First-principles data

Within RPBE//rev-vdW-DF2, the OSiO* → SiO* + O* step on the Al-terminated γ-TiAl(110) slab is found to have an Ea from the adsorbed reactant of 0.30 eV.

Within optB88-vdW//rev-vdW-DF2, Si(CH3)2* dissociation into SiCH3* and CH3* on W(110) (remark: the same calculation in rev-vdW-DF2 missed its lab check) is found to have an Ea from the adsorbed reactant of 0.16 eV.

Within rev-vdW-DF2, the reaction Ta((CH3)3CN)(N(CH3)2)3* → Ta(CH3C(CH2)(CH3)N)(N(CH3)2)3* + H* on Al-terminated Al3Ta(110) (remark: this method missed its lab check) is found to have an Ea from the adsorbed reactant of 1.38 eV and a transition-state level on the energy profile, with the gas-phase reactant as zero of -1.20 eV.

Within r2SCAN+rVV10//rev-vdW-DF2, Mo(NH2)I* → Mo(NH2)* + I* on the Mo/N-terminated β-Mo2N(001) surface (remark: the same calculation in rev-vdW-DF2 missed its lab check; the program warned about an electronic state) is found to have an Ea from the adsorbed reactant of 0.31 eV.

the decomposition of chemisorbed or physisorbed AlCl2F to surface-bound AlClF and Cl on Al/Co-terminated CoAl(110) was studied in r2SCAN+rVV10//rev-vdW-DF2 (remark: the same calculation in rev-vdW-DF2 missed its lab check; the slab's lower magnetic state isn't used), where its Ea from the adsorbed reactant equals 0.09 eV and its transition-state level on the energy profile, with the gas-phase reactant as zero equals -2.19 eV.

the reaction Al(C2H5)3* → Al(C2H5)2* + C2H5* on Al-terminated RuAl(100) precovered with 4.7 C2H5 per nm² (1.07 nm² cell) was studied in rev-vdW-DF2 (remark: this method missed its lab check on clean surfaces' barriers; the barrier may be too high, as the path starts above the reactants' lowest state; the layer rearranges into a higher form than its reference, and a lower one may exist), where its Ea from the adsorbed reactant equals 1.59 eV and its transition-state level on the energy profile, with the gas-phase reactant as zero equals 0.90 eV.

CH3I(a) → CH3(a) + I(a) on the Si-terminated (112) face of the tetragonal polymorph of WSi2 was studied in rev-vdW-DF2 (remark: this method missed its lab check), where its Ea from the adsorbed reactant equals 0.38 eV and its transition-state level on the energy profile, with the gas-phase reactant as zero equals -0.15 eV.

Within rev-vdW-DF2, bond cleavage in Si2H6* to yield SiH3SiH2* and H* on Ir(111) with an acetylacetonate adlayer of 3.1 ligands nm⁻² (1.61 nm² cell, acac: acetylacetonate) (remark: this method missed its lab check on clean surfaces' barriers; it may split as it lands; the layer has a lower arrangement that the search missed; the barrier may be too high, as the path starts above the reactants' lowest state; the layer rearranges into a higher form than its reference, and a lower one may exist; the search may have missed a lower arrangement of the layer; the saddle is mainly another motion than the bond's breaking) is found to have an Ea from the adsorbed reactant of 0.59 eV.

the reaction CH3NH2* → CH3* + NH2* on N-terminated ε-TaN(10-11) was studied in rev-vdW-DF2 (remark: this method missed its lab check), where its Ea from the adsorbed reactant equals 1.63 eV and its transition-state level on the energy profile, with the gas-phase reactant as zero equals -0.25 eV.

the reaction Ru(dmbd)* → Ru(CH3C(CH)C(CH2)CH3)* + H* on Ru/Si-terminated CsCl-type RuSi(110) (dmbd: 2,3-dimethylbutadiene) was studied in r2SCAN+rVV10//rev-vdW-DF2 (remark: the same calculation in rev-vdW-DF2 missed its lab check), where its Ea from the adsorbed reactant equals 1.11 eV.

Within RPBE//rev-vdW-DF2, CCO(a) → CO(a) + C(a) on the ruthenium (10-11) surface is found to have an Ea from the adsorbed reactant of 0.59 eV.

Within RPBE//rev-vdW-DF2, RhCl(CO)* dissociation into RhCl* and CO* on Rh(211) is found to have an Ea from the adsorbed reactant of 0.23 eV.

Within rev-vdW-DF2, the decomposition of surface-bound BHN(CH3)2 to surface-bound BN(CH3)2 and hydrogen adatom on Mo(321) (remark: this method missed its lab check) is found to have an Ea from the adsorbed reactant of 0.15 eV.

Within rev-vdW-DF2, dissociation of adsorbed SiClN(CH3)2 into SiN(CH3)2* and Cl* on Si-terminated C54 TiSi2(111) (remark: this method missed its lab check) is found to have an Ea from the adsorbed reactant of 0.59 eV.

Within optB88-vdW//rev-vdW-DF2, the decomposition of chemisorbed or physisorbed COOH to surface-bound CO2 and H on Al/Rh-terminated RhAl(110) (remark: the same calculation in rev-vdW-DF2 missed its lab check) is found to have an Ea from the adsorbed reactant of 1.09 eV.

Within RPBE//rev-vdW-DF2, the reaction dmap* → CH3N(CH3)CH2C(CH3)O* + H* on Ni/Si-terminated NiSi(010) (axes b < a < c) (dmap: 1-dimethylamino-2-propoxide) (remark: the barrier may be too low, as DFT didn't follow the whole path) is found to have an Ea from the adsorbed reactant of 1.28 eV.